Calculated properties

Within transition-state theory on optB88-vdW//r2SCAN+rVV10, the reaction RuO4 → RuO4* (between the inhibitors) at a full inhibitor layer of benzenethiol (bound by PhSH → C6H5S* + ½ H2; 5.4 per nm²), less one molecule per cell, on bare Cu(111) (1.48 nm² cell, gas at 10 Pa) (remark: not checked against measurements; from a constrained structure, not a true saddle; the adsorbed precursor is ionized, so this holds only at about one per cell; the inhibitors move aside, over an unknown barrier; the top may be a constrained point on the way into the layer; with estimated vibrations) is found to have an Arrhenius activation energy for reaction from the adsorbed state (250 °C) of 0.92 eV and a log10 of the first-order rate constant for reaction of the adsorbed species, in s⁻¹, at 250 °C of 3.2.

The reaction Hf(NMe2)4 → C8H23HfN4* + H* (by C-H scission, on the surface's metal atoms; Hf(NMe2)4 = tetrakis(dimethylamido)hafnium) at a full inhibitor layer of butanethiol (bound by BuSH → C4H9S* + ½ H2; 5.6 per nm²) on pristine TiN(100) (1.78 nm² slab cell, gas phase at 10 Pa) was studied in transition-state theory on r2SCAN+rVV10 (remark: not checked against measurements; from a constrained structure, not a true saddle; its electronic state is in doubt; the inhibitors move aside, over an unknown barrier; the reference layer relaxed to a lower form; with estimated vibrations), where its Arrhenius activation energy for reaction from the adsorbed state (250 °C) equals 5.36 eV, its log10 of the frequency factor for reaction of the adsorbed molecule in s⁻¹ at 250 °C equals 7.8 and its log10 of the first-order rate constant for reaction of the adsorbed species, in s⁻¹, at 250 °C equals -43.8.

Within transition-state theory on rev-vdW-DF2//r2SCAN+rVV10, the reaction Ru(EtCp)2 → C14H17Ru* + H* (by C-H scission; Ru(EtCp)2 = bis(ethylcyclopentadienyl)ruthenium) at a full inhibitor layer of butanal (bound by butanal → C4H7O* + ½ H2; 3.8 per nm²) on pristine Ru(0001) (1.57 nm² slab cell, gas phase at 10 Pa) (remark: not checked against measurements; the inhibitors move aside, over an unknown barrier; with estimated vibrations) is found to have an Arrhenius activation energy for reaction from the adsorbed state (250 °C) of 1.33 eV, a log10 of the first-order rate constant for reaction of the adsorbed species, in s⁻¹, at 250 °C of 0.0, a log10(k_rev/s⁻¹) at 250 °C of 8.2 and a decadic logarithm of the reaction probability per incident molecule at 250 °C of -12.6.

Within transition-state theory on rev-vdW-DF2//r2SCAN+rVV10, the reaction GeH4 → GeH3* + H* (opening one of the surface's Si-O bonds) on amorphous SiO2 dried to 1.4 free OH per nm², with strained Si atoms exposed (1.45 nm² slab cell, gas phase at 10 Pa) (remark: this method missed its lab check on sticking probabilities; one patch of a glass that a learned potential made; the slab has a lower form) is found to have an Arrhenius activation energy for reaction from the adsorbed state (250 °C) of 0.56 eV, a log10 of the first-order rate constant for reaction of the adsorbed species, in s⁻¹, at 250 °C of 5.6, a log10(k_rev/s⁻¹) at 250 °C of 2.0 and a log10 of the site-normalised forward rate (s⁻¹) at 250 °C, reverse step neglected of -2.4.

The reaction HfCl4 → HfCl3* + Cl* at a full inhibitor layer of butanoic acid (bound by nPrCOOH → C4H7O* + O* + ½ H2; 4.0 per nm²) on pristine W(110) (1.48 nm² slab cell, gas phase at 10 Pa) was studied in transition-state theory on rev-vdW-DF2//r2SCAN+rVV10 (remark: not checked against measurements; a lower path may exist; from a constrained structure, not a true saddle; the inhibitors move aside, over an unknown barrier; the top may be a constrained point on the way into the layer; with estimated vibrations), where its Arrhenius activation energy for reaction from the adsorbed state (250 °C) equals 0.50 eV, its log10 of the first-order rate constant for reaction of the adsorbed species, in s⁻¹, at 250 °C equals 8.5, its log10(k_rev/s⁻¹) at 250 °C equals 10.9 and its log10 of the site-normalised forward rate (s⁻¹) at 250 °C, reverse step neglected equals 2.6.

The reaction [C2H3O2]* + Ru(tmm)(CO)3 → [C2H3O2]Ru(tmm)(CO)2* + CO (Ru(tmm)(CO)3 = tricarbonyl(trimethylenemethane)ruthenium) at a full inhibitor layer of acetic acid (bound by AcOH + OH* → C2H3O2* + H2O; 6.7 per nm²), less one molecule per cell, on a-HfO2 (6.7 OH/nm²) (1.19 nm² slab cell, gas phase at 10 Pa) was studied in transition-state theory on r2SCAN+rVV10 (remark: not checked against measurements; an unconfirmed saddle; one patch of a glass that a learned potential made; with estimated vibrations), where its Arrhenius activation energy for reaction from the adsorbed state (250 °C) equals 1.77 eV, its log10 of the frequency factor for reaction of the adsorbed molecule in s⁻¹ at 250 °C equals 13.2, its log10 of the first-order rate constant for reaction of the adsorbed species, in s⁻¹, at 250 °C equals -3.8, its log10(k_rev/s⁻¹) at 250 °C equals 6.0 and its decadic logarithm of the reaction probability per incident molecule at 250 °C equals -17.5.

Within transition-state theory on HSE06-D3(BJ)//r2SCAN+rVV10, the reaction O-H* + HfCp2Me2 → O-Hf(C5H5)2Me* + CH4 (HfCp2Me2 = bis(cyclopentadienyl)dimethylhafnium) on a-TiO2 (4.1 OH/nm²) (1.46 nm² slab cell, gas phase at 10 Pa) (remark: r2SCAN+rVV10 missed its lab check on sticking probabilities; one patch of a glass that a learned potential made) is found to have an Arrhenius activation energy for reaction from the adsorbed state (250 °C) of 0.33 eV, a log10 of the first-order rate constant for reaction of the adsorbed species, in s⁻¹, at 250 °C of 8.6, a log10(k_rev/s⁻¹) at 250 °C of -12.1 and a decadic logarithm of the reaction probability per incident molecule at 250 °C of 0.0.

The reaction O-H* + Ru(tmm)(CO)3 → O-Ru(CO)3(tmm·H)* (Ru(tmm)(CO)3 = tricarbonyl(trimethylenemethane)ruthenium) at a full inhibitor layer of ethanol (bound by EtOH + OH* → C2H5O* + H2O; 4.7 per nm²), less one molecule per cell, on a-Ta2O5 (4.7 OH/nm²) (1.27 nm² slab cell, gas phase at 10 Pa) was studied in transition-state theory on optB88-vdW//r2SCAN+rVV10 (remark: not checked against measurements; one patch of a glass that a learned potential made; the slab has a lower form; with estimated vibrations), where its Arrhenius activation energy for reaction from the adsorbed state (250 °C) equals 1.15 eV, its log10 of the first-order rate constant for reaction of the adsorbed species, in s⁻¹, at 250 °C equals 1.2, its log10(k_rev/s⁻¹) at 250 °C equals 0.5 and its log10 of the site-normalised forward rate (s⁻¹) at 250 °C, reverse step neglected equals -5.5.

The reaction Mo(NtBu)2(NMe2)2 → Mo(NtBu)2(NMe2)* + NMe2* (Mo(NtBu)2(NMe2)2 = bis(tert-butylimido)bis(dimethylamido)molybdenum) at a full inhibitor layer of pyridine (bound by pyridine → C5H4N* + ½ H2; 4.6 per nm²) on pristine Mo(110) (1.54 nm² slab cell, gas phase at 10 Pa) was studied in transition-state theory on r2SCAN+rVV10 (remark: not checked against measurements; from a constrained structure, not a true saddle; with estimated vibrations), where its Arrhenius activation energy for reaction from the adsorbed state (250 °C) equals 4.41 eV, its log10 of the frequency factor for reaction of the adsorbed molecule in s⁻¹ at 250 °C equals 8.5, its log10 of the first-order rate constant for reaction of the adsorbed species, in s⁻¹, at 250 °C equals -34.0 and its decadic logarithm of the reaction probability per incident molecule at 250 °C equals -47.2.

The reaction NH2* + BuSH → SBu* + NH3 (BuSH = butanethiol) on Si(100)(2×1) saturated with one NH2/H pair per dimer (all NH2 on one side of the row) (1.18 nm² slab cell, gas phase at 10 Pa) was studied in transition-state theory on r2SCAN+rVV10 (remark: this method missed its lab check on sticking probabilities), where its Arrhenius activation energy for reaction from the adsorbed state (250 °C) equals 0.56 eV, its log10 of the frequency factor for reaction of the adsorbed molecule in s⁻¹ at 250 °C equals 10.2, its log10 of the first-order rate constant for reaction of the adsorbed species, in s⁻¹, at 250 °C equals 4.8, its log10(k_rev/s⁻¹) at 250 °C equals 4.2 and its decadic logarithm of the reaction probability per incident molecule at 250 °C equals -7.7.

Within transition-state theory on r2SCAN+rVV10, the reaction [CH3O3S]* + Ru(tmm)(CO)3 → [CH3O3S]Ru(tmm)(CO)2* + CO (Ru(tmm)(CO)3 = tricarbonyl(trimethylenemethane)ruthenium) at a full inhibitor layer of methanesulfonic acid (bound by MeSO3H + NH2* → CH3SO3* + NH3; 3.4 per nm²), less one molecule per cell, on NH2/NH-terminated amorphous Si3N4 (4.3 NH2/nm², 4.3 NH/nm²) (1.16 nm² slab cell, gas phase at 10 Pa) (remark: not checked against measurements; an unconfirmed saddle; its edge-sharing tetrahedra may be unusually reactive; one patch of a glass that a learned potential made; the slab has a lower form; with estimated vibrations) is found to have an Arrhenius activation energy for reaction from the adsorbed state (250 °C) of 1.91 eV, a log10 of the frequency factor for reaction of the adsorbed molecule in s⁻¹ at 250 °C of 13.5, a log10 of the first-order rate constant for reaction of the adsorbed species, in s⁻¹, at 250 °C of -5.0, a log10(k_rev/s⁻¹) at 250 °C of 8.2 and a decadic logarithm of the reaction probability per incident molecule at 250 °C of -17.2.

Within transition-state theory on rev-vdW-DF2//r2SCAN+rVV10, the reaction O-H* + Hf(NMe2)4 → O-Hf(NMe2)3* + HNMe2 (Hf(NMe2)4 = tetrakis(dimethylamido)hafnium) at a full inhibitor layer of (dimethylamino)trimethylsilane (bound by SiMe3(NMe2) + H* → SiC3H9* + C2H7N; 3.4 per nm²), less one molecule per cell, on amorphous InGaZnO4 with 6.9 OH per nm² (1.16 nm² cell, gas at 10 Pa) (remark: not checked against measurements; one patch of a glass that a learned potential made; the slab has a lower form; with estimated vibrations) is found to have an Arrhenius activation energy for reaction from the adsorbed state (250 °C) of 1.22 eV, a log10 of the first-order rate constant for reaction of the adsorbed species, in s⁻¹, at 250 °C of -3.2, a log10(k_rev/s⁻¹) at 250 °C of 7.3 and a decadic logarithm of the reaction probability per incident molecule at 250 °C of -16.7.

The reaction Ru(chd)(CO)3 → Ru(chd)(CO)2* + CO (Ru(chd)(CO)3 = tricarbonyl(1,3-cyclohexadiene)ruthenium) on amorphous MoO3 with 4.1 OH per nm² (a model of molybdenum's native oxide) (1.46 nm² cell, gas at 10 Pa) was studied in transition-state theory on rev-vdW-DF2//r2SCAN+rVV10 (remark: this method missed its lab check on sticking probabilities; an electron probably moves on adsorption; from a constrained structure, not a true saddle; one patch of a glass that a learned potential made; with estimated vibrations), where its Arrhenius activation energy for reaction from the adsorbed state (250 °C) equals 1.01 eV and its log10 of the first-order rate constant for reaction of the adsorbed species, in s⁻¹, at 250 °C equals 2.8.

Within transition-state theory on r2SCAN+rVV10, the reaction O-H* + Mo(NMe2)4 → O-Mo(NMe2)3* + HNMe2 (Mo(NMe2)4 = tetrakis(dimethylamido)molybdenum) at a full inhibitor layer of bis(dimethylamino)dimethylsilane (bound by SiMe2(NMe2)2 + H* → SiC4H12N* + C2H7N; 1.8 per nm²) on a-Al2O3 (7.2 OH/nm²) (1.11 nm² slab cell, gas phase at 10 Pa) (remark: not checked against measurements; from a constrained structure, not a true saddle; one patch of a glass that a learned potential made; the slab has a lower form; with estimated vibrations) is found to have an Arrhenius activation energy for reaction from the adsorbed state (250 °C) of 0.79 eV, a log10 of the frequency factor for reaction of the adsorbed molecule in s⁻¹ at 250 °C of 9.4, a log10 of the first-order rate constant for reaction of the adsorbed species, in s⁻¹, at 250 °C of 1.8 and a decadic logarithm of the reaction probability per incident molecule at 250 °C of -12.0.

The reaction O-H* + Ru(tmm)(CO)3 → O-Ru(CO)3(tmm·H)* (Ru(tmm)(CO)3 = tricarbonyl(trimethylenemethane)ruthenium) on wz-CoO(0001) with 5.7 bridging OH nm⁻², as a model of the native oxide on cobalt (1.40 nm² slab cell, gas phase at 10 Pa) was studied in transition-state theory on rev-vdW-DF2//r2SCAN+rVV10 (remark: this method missed its lab check on sticking probabilities; the saddle may be that of another motion; this method nearly closes the oxide's gap; with estimated vibrations), where its Arrhenius activation energy for reaction from the adsorbed state (250 °C) equals 0.85 eV, its log10 of the first-order rate constant for reaction of the adsorbed species, in s⁻¹, at 250 °C equals 4.2, its log10(k_rev/s⁻¹) at 250 °C equals 5.8 and its log10 of the site-normalised forward rate (s⁻¹) at 250 °C, reverse step neglected equals -5.5.